Simulation summary

Within r2SCAN+rVV10, Mo(CO)6 adsorbed on a full inhibitor layer of pivalic acid (bound by tBuCOOH + NH2* → C5H9O2* + NH3; 3.4 per nm²) on amorphous Si3N4 with 4.3 NH2 and 4.3 NH per nm² (1.16 nm² cell) (remark: not checked against measurements; one patch of a glass that a learned potential made; the slab has a lower form) is found to have an energy of molecular adsorption, with negative values meaning bound of -0.37 eV.
SiCl4 adsorbed on dried a-SiO₂ substrate with strained Si exposed at the surface and free OH at 1.4 groups/nm² (A = 1.45 nm² per cell) was studied in rev-vdW-DF2//r2SCAN+rVV10 (remark: not checked against measurements; one patch of a glass that a learned potential made; the slab has a lower form), where its energy of molecular adsorption, with negative values meaning bound equals -0.48 eV.